First-principles data

At the r2SCAN+rVV10 level, Na4CrO2F3 [C2/m] shows a mean atomic volume of 11.1 Å³/atom.

At the DFT (r2SCAN) level, HfGe2 [Cmcm] shows a mass per unit volume of 10.08 g/cm³, a signed distance to the hull of all other phases (positive above) of -20 meV/atom, a cohesive energy Ec of 5.19 eV atom⁻¹ and a DOS at the Fermi level of 0.27 per eV per atom.

According to r2SCAN+rVV10, ZrMnSi [P4/nmm] has a heat of formation of -0.74 eV atom⁻¹.

According to DFT (r2SCAN), tavorite-type lithium nickel fluorosulfate has a mean atomic volume of 10.7 Å³/atom.

According to DFT (PBE), TbPdBi [F-43m] has a heat of formation of -0.95 eV atom⁻¹.

At the DFT (r2SCAN) level, LaGdO3 (lanthanum gadolinium oxide) [R3c] shows a magnetic moment per atom of 0.00 μB/atom.

According to DD-RSH-CAM with spin-orbit coupling, Rb2AgAlC6 [Pmm2] has a theoretical lowest direct band-to-band transition energy minus band gap in DD-RSH-CAM of 0.00 eV.

According to hybrid DFT (HSE06), LiMnO2 [Pmmn] has a theoretical bandgap of 3.46 eV.

At the r2SCAN+U level, Y2Cr3O12 [P-4] (no spin) shows a mean atomic volume of 19.8 Å³/atom.

At the DFT (r2SCAN) level, GdHfTa3C5 [Cm] shows a mean atomic volume of 12.2 Å³/atom.

At the PBEsol, quasi-harmonic to first order level, ScPtGe [Pnma] shows a mean linear thermal expansivity at 300 K calculated with the PBEsol functional of 9.5 ppm/°C, an average linear thermal expansion coefficient from 300 to 1000 K calculated with PBEsol of 9.9 ppm/°C and an average Grüneisen parameter at 300 K (PBEsol) of 1.61.

At the r2SCAN+rVV10 level, Tl2Ag2TeS [P2_1/m] shows a mass per unit volume of 8.75 g/cm³, a signed distance to the hull of all other phases (positive above) of 11 meV/atom and a cohesive energy Ec of 3.02 eV atom⁻¹.

According to DFT (r2SCAN), KBeAsO4 [P6_3] has a magnetic moment per atom of 0.00 μB/atom.

According to r2SCAN+rVV10, K3Ru4P5 [P2_1/m] has a magnetic moment per atom of 0.00 μB/atom.

At the DFT (r2SCAN) level, Ti5Sn [Cmmm] shows a magnetic moment per atom of 0.71 μB/atom.

According to DD-r2SCANH with spin-orbit coupling, Pb3Zn3V2TeO14 [P321] has a theoretical bandgap of 4.85 eV. In the lab, it shows a band gap of 3.68 eV (trigonal).

According to DFT (r2SCAN), Na3TiOF5 [P2_1] has a magnetic moment per atom of 0.00 μB/atom.

At the DFT (LDA) level, Fe3Ga2Ge3 [P-4n2] shows a magnetic moment per atom of 0.00 μB/atom.

According to DFT (r2SCAN), NaSrNi2O6 [P-6m2] has a mean atomic volume of 11.7 Å³/atom.

At the DFT (r2SCAN) level, fcc gadolinium trihydride shows a modulus of elasticity in shear of 40 GPa and an E of 105 GPa.

At the r2SCAN+rVV10 level, Cs3AgCl4 [C2] shows a heat of formation of -1.91 eV atom⁻¹.

According to DFT (r2SCAN), CaCrF5 [C2/c] has a theoretical Eg (direct) of 2.84 eV.

According to diffusion Monte Carlo on cohesion (with LDA's fixed nodes, against r2SCAN), YZrO2N [P6_3cm] has a DMC correction to the cohesive energy of 0.16 eV atom⁻¹.

At the r2SCAN+U level, Rb13Fe4O17 [P-1] shows a mass per unit volume of 3.90 g/cm³ and a signed distance to the hull of all other phases (positive above) of 24 meV/atom.